Computed values

Within PBEsol, Al_Mo at the (112)[1-10] symmetric tilt grain boundary in C11b MoSi2 (one solute atom per 0.82 nm²) (remark: not checked against measurements) is found to have a segregation energy at the most stable site, relative to a substitutional site in bulk MoSi2 (negative = favorable segregation) of -1.16 eV.